{"formula": "(100)-oriented ScTaGa surface", "sg": "P4/nmm", "case": "9.7 Å thick layer", "xc": "PBEsol+SOC", "DOS within ~0.2 eV of EF [states/eV per atom]": 0.906}
{"formula": "(100)-oriented DyCu2Si2 surface", "sg": "I4/mmm", "case": "7.8 Å thick layer", "xc": "PBEsol", "DOS within ~0.2 eV of EF [states/eV per atom]": 1.679, "spin polarization near EF [%]": -75.51, "largest atomic spin magnetic moment [Bohr magnetons]": 4.741}
{"formula": "(010)-oriented VMo2 surface", "sg": "Cmcm", "case": "13.0 Å thick layer", "xc": "HSE06", "DOS within ~0.2 eV of EF [states/eV per atom]": 0.545}
{"formula": "(11-20)-oriented Hf3NbN4 surface", "sg": "R-3m", "case": "7.9 Å thick layer", "xc": "PBEsol", "DOS within ~0.2 eV of EF [states/eV per atom]": 0.520}